Computed values

| formula | space group | system | method | energy of hydrolysis to H2Te [eV per H₂O] |
|---|---|---|---|---|
| orthorhombic Nd3SbTe2 | Immm, no. 71 | anion: Te | r2SCAN+rVV10 | 0.00 |